First-principles data

Within a mean-field microkinetic model on optB88-vdW//rev-vdW-DF2 (worse than guessing on published processes), thermal atomic layer deposition of Rh on Rh(111) using [RhCl(PF3)2]2 and H2O (doses: 10 Pa for 2 s then 100 Pa for 10 s, with 5 s purges) (remark: this model missed its lab check; no growth of Rh, with solid RhO2 favoured; that may be false, as this functional puts deposition too far uphill; not yet steady) is found to have a net Rh atom uptake per ALD cycle at 200 °C of 0.073 atoms/nm².

Within PBE0-D3(BJ)//ωB97X-D3(BJ), the abstraction AlF3(g) + SiCl3(g) → AlF2(g) + SiCl3F(g) (remark: the same calculation in ωB97M-V missed its lab check on activation energies; a lower saddle may exist) is found to have a ΔH‡(298 K) relative to separated reactants on the doublet surface of 10.2 kJ mol⁻¹.

rock-salt MgO with 3 Be for Mg in 16 formula units (one quasi-random cell, stress-free, space group P1, pseudocubic axes a ≤ b ≤ c) was studied in r²SCAN+rVV10 (remark: not checked against measurements; includes local shifts around the defects), where its mean Mg polar displacement ⟨ua⟩ equals 0.019 Å, its b component of the average Mg polar displacement equals 0.015 Å, its average polar displacement of Mg along c equals 0.043 Å and its ionic polarization calculated from formal charges equals 23.0 μC cm⁻².

tetragonal ZrO2 in P42/nmc with Ca at 3.12% of the cation sites, compensating O vacancies at 1.56% and non-compensating O vacancies at 1.56% of the O sites (0 GPa, Zr31CaO62 quasirandom supercell, single configuration) was studied in r2SCAN meta-GGA (remark: not checked against measurements), where its shortest edge length of the pseudo-cubic unit cell equals 5.099 Å, its intermediate axis length of the pseudocubic unit cell equals 5.101 Å and its longest pseudocubic lattice parameter equals 5.208 Å.

Within ωB97M-V//ωB97X-D3(BJ), gaseous MoCl3I (name: trichloroiodomolybdenum) (remark: not checked against measurements; probably a little low, as the bonds to iodine come out too short) is found to have an electron affinity (vertical) of 2.23 eV and a vertical photodetachment energy of the anion of 3.64 eV.

Within TASK, an O vacancy near the interface of amorphous SiO2 on amorphous InGaZnO4 (model 2) (5.7 Å into the amorphous SiO2 from interface 2) (remark: one site in one model; shallow levels aren't counted) is found to have a stable charge state q at EF = EV (amorphous InGaZnO4) of 2 e and a stable charge state at the CBM of amorphous InGaZnO4 of 0.00 e.

Within scalar-relativistic CCSD(T), the He + F system (two neutral atoms in free space) (lowest potential curve found, separated-atom asymptote set to zero) (remark: not checked against measurements) is found to have an interatomic potential at 2 Å of 0.065 eV and an interatomic potential at 2.2 Å of 0.020 eV.

Within ωB97M(2)//PBE0-D3(BJ), the gas-phase reaction NH2Cl → NH2 + Cl (remark: not checked against measurements) is found to have an enthalpy of bond dissociation at 298 K of 255.5 kJ mol⁻¹.

An interstitial N atom (N_{i}) in β-Ga2O3 in C2/m (net spin moment: 1 μB for charge +4, 0 μB for charge +3) was studied in HISS (remark: the same atoms are lower as another defect), where its configuration-coordinate difference ΔQ between the q = +4 and q = +3 equilibrium geometries equals 2.93 amu^½ Å and its maximum ionic displacement between the +4 and +3 charge states equals 0.21 Å.

O2 adsorbed on α-cristobalite SiO2(101) with 2.4 OSiMe3 and 2.4 OH per nm² (coverage 0.61 per nm², reacted: CH3O2 (with CH3 from the surface, on Si)) was studied in ωB97M-V//r²SCAN+rVV10 (remark: not checked against measurements; one of several forms of this termination; other products may be lower), where its reactive adsorption energy relative to the gas-phase molecule (negative = exothermic) equals -2.11 eV.

Glide on (0001) with slip vector 1/3[2-1-10] in Zn in P63/mmc was studied in PBEsol on r²SCAN geometries (remark: not checked against measurements), where its γus (normal relaxation only) equals 316 mJ/m².

Within r²SCAN+rVV10, one Mg atom on a free-standing octahedral (1T) TiS2 monolayer missing one S atom from its upper face (remark: not checked against measurements; a trap on the path costs more to leave; assumes that the spin changes freely) is found to have an Ea for penetration of the sheet from above, from the landing site of 1.60 eV and an energy barrier for penetration through the sheet from below, measured from the landing site of 2.26 eV.